First-principles data

RuOs3Te4Se4 (C2/m, No. 12); PBEsol+DMFT; max. long-lived d moment (PM state): 0.056 Bohr magnetons; maximum short-time (τ = 0) d-shell moment: 1.353 Bohr magnetons
PtPd5As (P4/mmm), Si substituting for As, 1 in 4; DFT (PBEsol); substitution energy: -1.0 eV